{"compound": "WSi₂", "space_group": "I4/mmm, #139", "system": "structure type C11b, fixed hydrostatic tensile load σ_1 = σ_2 = σ_3 = 2 GPa", "method": "RPBE", "unit-cell edge length a [Å]": 3.252, "unit-cell parameter c [Å]": 7.912, "measured": "WSi2 (body-centered tetragonal, I4/mmm) at ambient pressure: a = 3.22, c = 7.87 Å (X-ray diffraction)"}
{"compound": "SiMe3Cl adsorbed on bare Si0.5Ge0.5(100), with buckled dimers (p(2×2))", "system": "intact molecule, surface coverage 0.82 nm^-2", "method": "r2SCAN+rVV10", "remark": "this method missed its lab check; one random arrangement of the alloy; at best metastable, as a reacted form is lower in r2SCAN+rVV10", "energy of adsorption, negative when adsorption is favorable [eV]": -0.68}
{"compound": "an adlayer of N(CH3)2 on Mo/N-terminated β-Mo2N(001)", "system": "1.08 nm² cell", "method": "r2SCAN+rVV10//rev-vdW-DF2", "remark": "not checked against measurements", "adlayer energy of formation normalized per adsorbate, 6.5 adsorbates per nm², reference gases CH₄, NH₃ and H₂ [eV]": 1.57}
{"compound": "Pca2₁ HfO₂ with 12.5% Gd on cation sites, compensated by vacancies on 3.12% of O sites", "system": "(001) thin film under -2% biaxial strain, one quasirandom Hf₂₈Gd₄O₆₂ supercell", "method": "DFT (PBEsol)", "remark": "not checked against measurements", "cell parameter a [Å]": 5.145, "b [Å]": 4.962, "c lattice parameter [Å]": 5.186}